First-principles data

Task: estimate the PBE0-D3(BJ) result for the gas-phase reaction NBr → N + Br.
Answer: initial-state N-Br bond length for the ligand that is lost 1.768 Å, total bond order to the leaving ligand (Wiberg-Mayer analysis) 1.50, inverse compliance constant of the breaking bond 369 N/m, q_Bader(LG), reactant (LG = leaving group) 0.28 e and electronic dissociation energy with fragments kept at their geometries in the reactant 247 kJ/mol